First-principles data

formula & case & method & remark & initial-state contribution to the C 1s core-level shift relative to C bonded to 3 H and C in gas-phase AcOH (work function of the adsorbate-free surface added) [eV] \\
\hline
Ru(0001), with a quarter layer of O in hcp hollows (2×2) & C atom (bonded to 3 H and C) of intact adsorbed acetic acid, coverage 0.99 per nm² & r²SCAN ΔSCF on r²SCAN+rVV10 geometries & not checked against measurements & 0.98 \\